First-principles data

Task: estimate the LAK + Landauer transport result for Si substituting for Ru at the Σ3 (111)[1-10] symmetric tilt grain boundary in CsCl-type RuAl (6.49 solute atoms per nm²) (remark: the same calculation in r2SCAN missed its lab check on pure metals' clean boundaries; the functionals differ widely on the added resistance; may not be converged).
Answer: segregation-induced change in GB specific resistance 0.34 fΩ m², specific resistance 1.87 fΩ m², electron reflection coefficient R (mean) 72.1 % and Landauer G/A 0.3860 ×10¹⁵ S/m²